[DFT-LDA] Zr2Zn3Ga [Fmmm, orthorhombic] (remark: doubtful: it includes the strain energy of another functional's geometry): formation energy from the elements = -0.43 eV/atom
[r2SCAN+D3(BJ)] CaZnAsI [R-3m, rhombohedral], +3.6% shear strain between [1-100] and [0001]: calculated minimum direct energy gap = 1.056 eV
[SCAN+rVV10] Ta3Zr2Fe2 [C2/m, monoclinic], +2.4% biaxial strain in the (001) plane: N(E) within ~0.2 eV of EF = 0.954 states/eV per atom
[r2SCAN meta-GGA] Ga2Al4P5As [Cm, monoclinic]: average volume per atom = 20.8 Å^3/atom
[PET-OMAD-S (machine-learned potential)] SrY4Se5 [R-3m]: stiffness matrix element C44 = 58.33 GPa, Poisson's ratio νH in the Hill approximation = 0.316, isotropic aggregate VP = 4.434 km s⁻¹, speed of sound (shear waves, polycrystal) = 2.300 km s⁻¹, θD from the mean sound velocity = 265.4 K
[r2SCAN meta-GGA] Ba2P2O7 [C2/m, monoclinic]: absorption edge at α = 10 μm⁻¹ = 6.808 eV, R(589 nm) = 6.156 %, refractive index at 589 nm = 1.660, absorption index k at 589 nm = 0.000, refractive index at 193 nm = 1.952, absorption index k at 193 nm = 0.070
[BEEF-vdW] Ir2Pt3Ni2 [R3m, rhombohedral]: N(E) within ~0.2 eV of EF = 1.410 states/eV per atom, spin polarization near EF = -19.15 %, highest spin magnetic moment among all atomic sites = 0.683 μ_B
[PET-OMat-S (machine-learned potential)] Ta12SnRh3 [Fm-3, cubic]: shear modulus (VRH average) = 89.83 GPa, E_VRH = 234.8 GPa, stiffness matrix element C11 = 395.3 GPa, stiffness matrix element C12 = 106.4 GPa, stiffness matrix element C44 = 64.72 GPa, Poisson's ratio νH in the Hill approximation = 0.307